First-principles data

We ran G0W0@ωB97X-D3(BJ)//ωB97X-D3(BJ) on gaseous GaMe3(C2H4) (name: (ethylene)trimethylgallium) (remark: not checked against measurements) and found that its negative of the energy of occupied level 8 relative to vacuum, counted from the highest, degenerate levels grouped is 21.3 eV, its negative of the energy of occupied level 9 relative to vacuum, counted from the highest, degenerate levels grouped is 21.7 eV, its negative of the energy of occupied level 10 relative to vacuum, counted from the highest, degenerate levels grouped is 24.8 eV and its negative of the energy of occupied level 11 relative to vacuum, counted from the highest, degenerate levels grouped is 25.3 eV.
We ran G0W0@ωB97X-D3(BJ)//ωB97X-D3(BJ) on gaseous CCl3I (name: trichloroiodomethane) (remark: not checked against measurements) and found that its negative of the energy of occupied level 8 relative to vacuum, counted from the highest, degenerate levels grouped is 22.7 eV, its negative of the energy of occupied level 9 relative to vacuum, counted from the highest, degenerate levels grouped is 26.0 eV and its negative of the energy of occupied level 10 relative to vacuum, counted from the highest, degenerate levels grouped is 29.1 eV.
We ran G0W0@ωB97X-D3(BJ)//ωB97X-D3(BJ) on gaseous SeH(OMe) (name: hydrido(methoxo)selenium) (remark: not checked against measurements) and found that its negative of the energy of occupied level 8 relative to vacuum, counted from the highest, degenerate levels grouped is 21.5 eV, its negative of the energy of occupied level 9 relative to vacuum, counted from the highest, degenerate levels grouped is 23.4 eV and its negative of the energy of occupied level 10 relative to vacuum, counted from the highest, degenerate levels grouped is 31.5 eV.
When gaseous Al(iPr) (name: isopropylaluminium) is calculated with G0W0@ωB97X-D3(BJ)//ωB97X-D3(BJ) (remark: not checked against measurements), the negative of the energy of occupied level 8 relative to vacuum, counted from the highest, degenerate levels grouped is 15.5 eV, the negative of the energy of occupied level 9 relative to vacuum, counted from the highest, degenerate levels grouped is 18.9 eV, the negative of the energy of occupied level 10 relative to vacuum, counted from the highest, degenerate levels grouped is 22.3 eV and the negative of the energy of occupied level 11 relative to vacuum, counted from the highest, degenerate levels grouped is 24.5 eV.
When gaseous SbMe2(iPr) (name: isopropyldimethylantimony) is calculated with G0W0@ωB97X-D3(BJ)//ωB97X-D3(BJ) (remark: not checked against measurements), the negative of the energy of occupied level 8 relative to vacuum, counted from the highest, degenerate levels grouped is 14.8 eV, the negative of the energy of occupied level 9 relative to vacuum, counted from the highest, degenerate levels grouped is 15.4 eV, the negative of the energy of occupied level 10 relative to vacuum, counted from the highest, degenerate levels grouped is 16.5 eV, the negative of the energy of occupied level 11 relative to vacuum, counted from the highest, degenerate levels grouped is 19.2 eV, the negative of the energy of occupied level 12 relative to vacuum, counted from the highest, degenerate levels grouped is 21.9 eV and the negative of the energy of occupied level 13 relative to vacuum, counted from the highest, degenerate levels grouped is 22.3 eV.
When gaseous [GaF3]2 (name: gallium trifluoride dimer) is calculated with G0W0@ωB97X-D3(BJ)//ωB97X-D3(BJ) (remark: not checked against measurements), the negative of the energy of occupied level 8 relative to vacuum, counted from the highest, degenerate levels grouped is 18.3 eV, the negative of the energy of occupied level 9 relative to vacuum, counted from the highest, degenerate levels grouped is 19.6 eV, the negative of the energy of occupied level 10 relative to vacuum, counted from the highest, degenerate levels grouped is 20.0 eV, the negative of the energy of occupied level 11 relative to vacuum, counted from the highest, degenerate levels grouped is 29.3 eV, the negative of the energy of occupied level 12 relative to vacuum, counted from the highest, degenerate levels grouped is 29.7 eV and the negative of the energy of occupied level 13 relative to vacuum, counted from the highest, degenerate levels grouped is 36.9 eV.
We ran G0W0@ωB97X-D3(BJ)//ωB97X-D3(BJ) on gaseous AlH2(NEtMe) (name: (ethylmethylamido)dihydridoaluminium) (remark: not checked against measurements) and found that its negative of the energy of occupied level 8 relative to vacuum, counted from the highest, degenerate levels grouped is 14.5 eV, its negative of the energy of occupied level 9 relative to vacuum, counted from the highest, degenerate levels grouped is 14.9 eV, its negative of the energy of occupied level 10 relative to vacuum, counted from the highest, degenerate levels grouped is 15.8 eV, its negative of the energy of occupied level 11 relative to vacuum, counted from the highest, degenerate levels grouped is 16.6 eV, its negative of the energy of occupied level 12 relative to vacuum, counted from the highest, degenerate levels grouped is 19.5 eV and its negative of the energy of occupied level 13 relative to vacuum, counted from the highest, degenerate levels grouped is 21.8 eV.
When gaseous In(O2CH) (name: (formato)indium) is calculated with G0W0@ωB97X-D3(BJ)//ωB97X-D3(BJ) (remark: not checked against measurements), the negative of the energy of occupied level 8 relative to vacuum, counted from the highest, degenerate levels grouped is 24.8 eV, the negative of the energy of occupied level 9 relative to vacuum, counted from the highest, degenerate levels grouped is 30.0 eV and the negative of the energy of occupied level 10 relative to vacuum, counted from the highest, degenerate levels grouped is 33.0 eV.